Calculated properties

CuZr$_2$N$_3$ (space group P2$_1$/m)
functional: r²SCAN
density ρ: 6.43 g/cm^3
decomposition energy ΔE$_d$ (compound minus competing phases): 112 meV/atom
energy of cohesion: 6.23 eV per atom

YBiCo₂Se₅ (yttrium bismuth cobalt selenide) (space group P2₁/m)
functional: r2SCAN+rVV10
formation energy: -0.79 eV per atom

La$_3$Pd$_3$Ge (space group Imm2)
functional: r²SCAN
shear modulus: 18 GPa
tensile modulus: 50 GPa

L12 Mn3Ge (space group Pm-3m), (100) surface
functional: r²SCAN
surface energy σ: 1.53 J m⁻²

K$_2$Fe$_2$Si$_2$O$_7$(O$_2$) (space group P$\bar{1}$)
functional: r²SCAN
largest atomic magnetic moment: 3.64 μ_B
saturation magnetisation μ_0M_s: 0.00 T
FM stabilisation energy against the most favourable competing order: -46 meV per magnetic atom

Ca$_2$Pd$_2$O$_5$ (space group P2$_1$/c)
functional: r²SCAN
formation energy: -1.81 eV per atom

HgBeSe$_2$ (space group I$\bar{4}$2d), light: 638, lifetime: 1, gap: HSE06, bands: semilocal
functional: a photovoltaic cell's simulation (drift-diffusion, with HSE06's gap and AMSET on r2SCAN's bands)
PCE under a 638 nm laser: 41.7 %
V$_{oc}$ under 638 nm laser irradiation: 1.38 V
J$_{sc}$/P$_{in}$ (638 nm laser): 389 mA/W
FF (laser, λ = 638 nm): 78 %

Ta$_5$CN$_4$ (space group P$\bar{6}$m2)
functional: r²SCAN
net magnetic moment μ: 0.00 μB per atom

YNiNbO$_5$ (space group P$\bar{1}$)
functional: r2SCAN+U
decomposition energy ΔE$_d$ (compound minus competing phases): 67 meV/atom

Zr$_2$Mo$_2$Si (space group P$\bar{1}$)
functional: r²SCAN
density ρ: 7.39 g/cm^3
decomposition energy ΔE$_d$ (compound minus competing phases): 116 meV/atom
energy of cohesion: 5.87 eV per atom
DOS at the Fermi level: 0.48 per eV per atom

CuCF$_6$ (space group C2/m)
functional: r2SCAN+rVV10
formation energy: -1.90 eV per atom

TcAg$_2$Zn (space group P2/m)
functional: r²SCAN
density ρ: 10.08 g/cm^3
decomposition energy ΔE$_d$ (compound minus competing phases): 40 meV/atom
energy of cohesion: 3.38 eV per atom
DOS at the Fermi level: 0.35 per eV per atom